Computed values

crystal & symmetry & system & functional & computed band-gap energy [eV] & measured \\
\hline
Li₂TaNbO₆ & R3, rhombohedral & - & PBE0@PBE & 6.7 & - \\
4H-SiC & - & initially P63mc, polymorph 1 & HSE06@PBE & 3.2 & band gap = 3.2 eV (4H, indirect) \\